compound  symmetry  case  theory  substitution energy [eV]
Sr$_{3}$Ga$_{3}$Ge$_{2}$TaO$_{14}$  P321, #150  Ga-site Si, 1/6 substitution  r²SCAN+rVV10  -0.49
HfRh$_{6}$Si$_{4}$  P-6m2, #187  Rh-site Ru (5-fold site), 1/18 substitution  MACE-MPA-0 (machine-learned potential)  0.60